Calculated properties

α-quartz SiO2(10-10) with a vicinal silanol density of 7.6 nm⁻², band of the bend of OH bonded to Si (6 modes per cell) at the reacting site before the step O-H* + HfCl4 → O-HfCl3* + HCl, 1.3 nm² cell
functional: rev-vdW-DF2
remark: such values missed their lab check in r2SCAN+rVV10
intensity-weighted mean harmonic frequency: 1023 cm^-1